Mg-Y-Sc-Co compound Mg6Y3ScCo4 (Cm) / HSEsol+SOC (remark: doubtful: it includes the strain energy of another functional's geometry) / enthalpy of mixing ΔH_mix from the Cmmm end members Mg3Y2Co2 and Mg3Sc2Co2 10.43 meV atom⁻¹